1. otherwise H-covered Si(001) with a (2×1) reconstruction, reaction SiCl3* + H* → SiCl2* + HCl(g) (elimination from an adsorbed fragment; the group's Cl leaves with the other site's H, and its Si atom bonds to that site) at neighbouring atoms of two dimers in one row (Ge-SiCl3 and Ge-H), 2.36 nm² surface cell: r²SCAN+rVV10 (remark: not checked against measurements) reaction energy (to the separated products) 1.90 eV, reaction energy (to the adsorbed products, before desorption) 1.70 eV, desorption energy of the gaseous product 0.20 eV
2. a-HfO2 slab with 6.7 surface OH per nm², reaction [C5H7O2]* + Hf(NEtMe)4 → NEtMe* + [C5H7O2]Hf(NEtMe)3* (Hf(NEtMe)4 = tetrakis(ethylmethylamido)hafnium) at a full inhibitor layer of acetylacetone (enol) (bound by Hacac + OH* → C5H7O2* + H2O; 3.3 per nm²), less one molecule per cell,, 1.19 nm² supercell: ωB97M-V//r²SCAN+rVV10 (remark: not checked against measurements; one patch of a glass that a learned potential made; other bonds change too) reaction energy (from the separated reactants to the adsorbed products) -0.10 eV
3. AlBrI* → AlBr* + I* on the Al-terminated Al3Ta(110) surface: rev-vdW-DF2 (remark: this method puts whole depositions too far uphill; the surface itself rearranges) reaction energy (each species adsorbed separately) 0.41 eV
4. Ir–ring bond cleavage in adsorbed Ir(cyclo[C(CH2)CHCHCHCH]) on Ir(111), giving Ir* and cyclo[C(CH2)CHCHCHCH]*: rev-vdW-DF2 (remark: this method puts whole depositions too far uphill) reaction energy (each species adsorbed separately) 0.07 eV
5. SiBr2Cl2* → SiBr2Cl* + Cl* on the Si-terminated Mo5Si3(110) surface: r²SCAN+rVV10//rev-vdW-DF2 (remark: not checked against measurements) reaction energy (each species adsorbed separately) -1.62 eV
6. Nb2O5 (amorphous), reaction Nb-O + H2O → Nb-OH + H-O of one molecule with one Nb-O bond, one bond selected for low TS and product energies, r = 1.86 Å, CN(attacked Nb) = 5 O, CN(leaving O) = 2 Nb, angle at the leaving atom 110°: r²SCAN+rVV10 (remark: this method missed its lab check on reaction energies; a learned potential made the glass; other bonds change too; the search is unsure in glasses with a metal; the attacked bond doesn't fully break; counted from a lower form of the glass) reaction energy (from the free gas and the empty glass, negative if favourable) -1.40 eV
7. CH2CNH* → CH2CN* + H* on the Al-terminated RuAl(100) surface: r²SCAN+rVV10//rev-vdW-DF2 (remark: not checked against measurements) reaction energy (each species adsorbed separately) 0.16 eV
8. CH3CHCHC* dissociation to CH3CCHC* + H* at the (111) surface of rhodium: rev-vdW-DF2 (remark: not checked against measurements) reaction energy (each species adsorbed separately) 0.01 eV
9. reaction Ta(N(CH3)2)2N* → Ta(N(CH3)2)N* + N(CH3)2* on N-terminated ε-TaN(10-11): r²SCAN+rVV10//rev-vdW-DF2 (remark: this method puts whole depositions too far uphill) reaction energy (each species adsorbed separately) 0.43 eV
10. the reaction AlHI2* → AlHI* + I* on Al-terminated θ-CuAl2(001): rev-vdW-DF2 (remark: this method puts whole depositions too far uphill) reaction energy (each species adsorbed separately) 0.01 eV
11. Si(100)-(2×1):Cl with one Cl per dimer atom, reaction Ge2H6 → GeH2(GeH3)* + H* (opening one of the surface's Si-Si bonds), 1.18 nm² supercell: optB88-vdW//r²SCAN+rVV10 (remark: not checked against measurements) reaction energy (from the separated reactants to the adsorbed products) 0.39 eV
12. CHCHCHC(a) → CCHCHC(a) + H(a) on NiAl(110)-Al/Ni: RPBE//rev-vdW-DF2 (remark: not checked against measurements) reaction energy (each species adsorbed separately) 0.31 eV
13. a-TiO2 slab with 4.1 surface OH per nm², reaction Ru(cymene)(chd) → Ru(cymene)* + chd (Ru(cymene)(chd) = (1,3-cyclohexadiene)(p-cymene)ruthenium), 1.46 nm² supercell: HSE06-D3(BJ)//r²SCAN+rVV10 (remark: not checked against measurements; one patch of a glass that a learned potential made) reaction energy (from the separated reactants to the adsorbed products) -0.47 eV, reaction energy (from the separated reactants to the separated products) 0.57 eV, desorption energy of the gaseous product 1.04 eV
14. Ru(0001) (clean surface), reaction [C6H17N2Si]* + HfI4 → I* + [C6H17N2Si]HfI3* at a full inhibitor layer of bis(dimethylamino)dimethylsilane (bound by SiMe2(NMe2)2 → SiC6H17N2* + ½ H2; 1.9 per nm²), 1.57 nm² supercell: rev-vdW-DF2//r²SCAN+rVV10 (remark: not checked against measurements) reaction energy (from the separated reactants to the adsorbed products) -1.10 eV
15. a-InGaZnO4 slab with 6.9 surface OH per nm², reaction O-H* + Hf(NMe2)4 → O-Hf(NMe2)3* + HNMe2 (Hf(NMe2)4 = tetrakis(dimethylamido)hafnium) at a full inhibitor layer of (dimethylamino)trimethylsilane (bound by SiMe3(NMe2) + H* → SiC3H9* + C2H7N; 3.4 per nm²), 1.16 nm² supercell: HSE06-D3(BJ)//r²SCAN+rVV10 (remark: not checked against measurements; a surface atom is drawn up, over an unknown barrier; one patch of a glass that a learned potential made; the slab has a lower form) reaction energy (from the separated reactants to the adsorbed products) 0.89 eV, reaction energy (from the separated reactants to the separated products) 0.64 eV
16. bond scission in MoF4* yielding MoF3* + F* on hexagonal MoSi2(10-11) terminated by Si atoms: rev-vdW-DF2 (remark: this method puts whole depositions too far uphill; the surface itself rearranges; a bond is so stretched that an adsorbate may be little more than its pieces) reaction energy (each species adsorbed separately) -1.25 eV
17. the reaction SiHI3* → SiI3* + H* on Si-terminated TiSi(210) (axes b < c < a): optB88-vdW//rev-vdW-DF2 (remark: not checked against measurements; an adsorbate has partly split) reaction energy (each species adsorbed separately) -0.35 eV
18. step in which surface-bound Al(N(CH3)2)3 and ScBr3 react to leave Al(N(CH3)2)3Br and ScBr2 bound to the (111) face of Al3Sc terminated by aluminum and scandium: optB88-vdW//rev-vdW-DF2 (remark: this method puts whole depositions too far uphill) reaction energy (each species adsorbed separately) 0.76 eV
19. reaction Hf(N(CH3)2)2(NH)* → Hf(HN(CH3)2)(N(CH3)2)N* on Hf/N-terminated HfN(100): rev-vdW-DF2 (remark: this method puts whole depositions too far uphill; the program warned about an electronic state) reaction energy (each species adsorbed separately) 1.19 eV
20. bare TiN(100), reaction Ru(EtCp)2 → C14H17Ru* + H* (by C-H scission, on the surface's metal atoms; Ru(EtCp)2 = bis(ethylcyclopentadienyl)ruthenium) at a full inhibitor layer of 1,3-dimethylimidazol-2-ylidene (bound by IMe → C5H7N2* + ½ H2; 3.4 per nm²), less one molecule per cell,, 1.78 nm² cell: rev-vdW-DF2//r²SCAN+rVV10 (remark: not checked against measurements; other bonds change too) reaction energy (from the separated reactants to the adsorbed products) 0.33 eV
21. AlN (amorphous), reaction Al-N + HCl → Al-Cl + H-N of one molecule with one Al-N bond, for one 1.85 Å bond chosen for a low-energy transition state, attacked Al bonded to 4 N, leaving N bonded to 4 Al at 88°, 92° and 113° to that bond: rev-vdW-DF2 on r²SCAN+rVV10 geometries (remark: the same calculation in r2SCAN+rVV10 missed its lab check on reaction energies; a learned potential made the glass; other bonds change too; the search is unsure in glasses with a metal; the molecule falls apart with no barrier; the attacked bond doesn't fully break) reaction energy (from the free gas and the empty glass, negative if favourable) -0.41 eV
22. CCHCHCHCCHC* → CCHCHCHC* + CHC* on Ni(111): optB88-vdW//rev-vdW-DF2 (remark: not checked against measurements) reaction energy (each species adsorbed separately) -0.30 eV
23. reaction of adsorbed H2 with adsorbed Br to give adsorbed HBr and adsorbed H on the Si-terminated (110) surface of Mo3Si: rev-vdW-DF2 (remark: not checked against measurements) reaction energy (each species adsorbed separately) 1.18 eV
24. reaction CoCl* → Co* + Cl* on Si-terminated CoSi2(111) precovered with 16.1 Si per nm², surface cell area 1.12 nm²: rev-vdW-DF2 (remark: this method puts whole depositions too far uphill) reaction energy (each species adsorbed separately) 0.02 eV
25. N(CH3)2* dissociation to CH3NCH2* + H* on Si-terminated RhSi(011), a MnP-type structure indexed with b < a < c: RPBE//rev-vdW-DF2 (remark: not checked against measurements) reaction energy (each species adsorbed separately) 0.61 eV
26. the reaction AlH(acac)* → Al(acac)* + H* on Al/Co-terminated CoAl(110), acac: acetylacetonate: RPBE//rev-vdW-DF2 (remark: this method puts whole depositions too far uphill) reaction energy (each species adsorbed separately) -0.09 eV
27. hydrogen-terminated Ge(110) surface, reaction SiHSiH3(g) + H* → SiH2(SiH3)* (insertion in a surface bond) at a surface Ge atom, 1.36 nm² surface cell: RPBE//r²SCAN+rVV10 (remark: not checked against measurements; a structure isn't fully relaxed) reaction energy (from the separated reactants to the product) -2.33 eV
28. Si40C44H60 model of a-SiC:H at 42 at% H, reaction Si-C + H2 → Si-H + H-C of one molecule with one Si-C bond, at one 1.94 Å bond picked for a low transition state, with the attacked Si bonded to 3 C and 1 Si, and the leaving C to 1 H and 3 Si at angles of 105°, 111° and 112° to the bond: PBE0-D3(BJ) on r²SCAN+rVV10 geometries (remark: the same calculation in r2SCAN+rVV10 missed its lab check on reaction energies; the glass is a bond-switching model) reaction energy (from the free gas and the empty glass, negative if favourable) -0.34 eV
29. the reaction AlI* + H* → Al* + HI* on Al/Rh-terminated RhAl(110): r²SCAN+rVV10//rev-vdW-DF2 (remark: this method puts whole depositions too far uphill) reaction energy (each species adsorbed separately) 2.05 eV
30. amorphous Si3N4 with 4.3 NH2 and 4.3 NH per nm², reaction [C6H4N3]* + MoCl5 → Cl* + [C6H4N3]MoCl4 at a full inhibitor layer of benzotriazole (bound by benzotriazole + NH2* → C6H4N3* + NH3; 3.4 per nm²), 1.16 nm² cell: rev-vdW-DF2//r²SCAN+rVV10 (remark: not checked against measurements; its edge-sharing tetrahedra may be unusually reactive; one patch of a glass that a learned potential made; the slab has a lower form) reaction energy (from the separated reactants to the adsorbed products) -0.23 eV, reaction energy (from the separated reactants to the separated products) 0.48 eV
31. MoO(NH)(OH)Cl_ads → MoO(NH)Cl_ads + OH_ads on Mo2N(001) (β phase, Mo/N surface termination): rev-vdW-DF2 (remark: this method puts whole depositions too far uphill) reaction energy (each species adsorbed separately) 0.88 eV
32. W(110) (clean surface), reaction Hf(OiPr)4 → C12H27HfO4* + H* (by C-H scission; Hf(OiPr)4 = tetraisopropoxohafnium) at a full inhibitor layer of bis(dimethylamino)dimethylsilane (bound by SiMe2(NMe2)2 → SiC4H12N* + C2H6N*; 1.3 per nm²), 1.48 nm² supercell: r²SCAN+rVV10 (remark: not checked against measurements; the inhibitors move aside, over an unknown barrier) reaction energy (from the separated reactants to the adsorbed products) -0.57 eV